Calculations on PaAl$_{4}$ (#74) with BEEF-vdW yield a density of 5.87 g/cm³ and a states at Fermi level of 1.05 per eV per atom.
Experimentally, CuGaO2 (R-3m) has a density of 6.034 g/cm³ (X-ray). With r2SCAN+rVV10, we obtain for delafossite CuGaO2 (R-3m) a density of 6.36 g/cm³, an energy above competing phases of -12 meV/atom and a cohesive energy of 4.77 eV/atom.
In the lab, CdGa2S4 (I-4) shows a density of 4.03 g/cm³ (defect chalcopyrite). With r2SCAN+rVV10, we obtain for defect chalcopyrite CdGa2S4 (I-4) a density of 4.03 g/cm³, an energy above competing phases of -30 meV/atom and a cohesive energy of 3.66 eV/atom.
Calculations on LuTe$_{2}$ (#164) with r2SCAN+rVV10 yield a density of 7.27 g/cm³, an energy above competing phases of 204 meV/atom, a cohesive energy of 4.29 eV/atom and a states at Fermi level of 0.71 per eV per atom.
Calculations on MnICl (#156) with r2SCAN+rVV10 yield a density of 4.32 g/cm³, an energy above competing phases of 51 meV/atom and a cohesive energy of 3.26 eV/atom.
Calculations on ordered Cs$_{0.5}$Li$_{1.5}$Pt$_{3}$ (#189) with DFT (r2SCAN) yield a density of 11.20 g/cm³, an energy above competing phases of 3 meV/atom and a states at Fermi level of 0.29 per eV per atom.
With r2SCAN+rVV10, we obtain for Y$_{8}$N$_{7}$ (#225) a density of 5.73 g/cm³, an energy above competing phases of 19 meV/atom, a cohesive energy of 6.44 eV/atom and a states at Fermi level of 0.16 per eV per atom.
As measured, CaWO4 (I41/a) has a density of 6.1 g/cm³ (scheelite, specific gravity). With DFT (PBE), we obtain for scheelite CaWO$_{4}$ a density of 5.90 g/cm³, an energy above competing phases of -123 meV/atom and a cohesive energy of 6.46 eV/atom.